First-principles data

* Ca1 O6 Sc2 Zr1 (R3, No. 146): AM05 computed min. direct gap 4.425 eV
* Al6 As3 P2 Sb1 (P-4m2, No. 115): HISS computed min. direct gap 1.851 eV
* Cd4 S2 Se3 Zn1 (Imm2, No. 44): HSE computed min. direct gap 1.776 eV
* Sr2GeO4 (strontium orthogermanate) (Ama2, No. 40): PBE0 computed min. direct gap 5.695 eV